Calculated properties

molybdenite (moly disulfide) in No. 194, defect pair of Mo-site Ta and S-site O, 2H polytype, at the measured lattice, charge -1, atom: Ta with 1 O at 2.06 Å and 5 S at 2.44 to 2.45 Å, part of the defect by HSE06 ΔSCF on r²SCAN geometries (remark: such values missed their lab check, which had only other elements; the frozen core may make Ta's shifts 10 to 20% too large) -> Ta 4f XPS chemical shift vs. Ta on the Mo site (q = -1) 0.26 eV
diffusion of the pair of substitutional Cl and a vacancy on Co sites along the Σ11 (113)[1-10] symmetric tilt grain boundary in fluorite CoSi2 by DFT (PBEsol) (remark: not checked against measurements; a path might leave an antisite behind; a lower path may exist) -> ΔEm ([11̄0]) 3.53 eV, ΔEm ([332̄]) 3.83 eV, minimum migration barrier over directions, relative to the bulk value 0.90 eV, migration barrier in the easiest direction minus the bulk's, plus the segregation energy -1.25 eV
monoclinic (P21/c) ZrO2 with Y on 12.5% of the cation sites and compensating vacancies on 3.12% of the O sites, clamped to the polar phase's (111) plane at +2% biaxial strain, in its own lowest orientation, one quasi-random Zr28Y4O62 cell by HSE06 on r²SCAN+rVV10 geometries (remark: not checked against measurements; the polar phase is strongly distorted; a more distorted form of the stress-free polar phase is lower) -> total energy relative to the ferroelectric orthorhombic (Pca2_1) film -12.2 meV per formula unit
gas-phase dissociative electron attachment e⁻ + InMe2(iPr-amd) → InMe2 + iPr-amd⁻, iPr-amd: N,N'-diisopropylacetamidinato by PBE0-D3(BJ)//ωB97X-D3(BJ) (remark: not checked against measurements) -> thermodynamic threshold (T = 0 K) 1.83 eV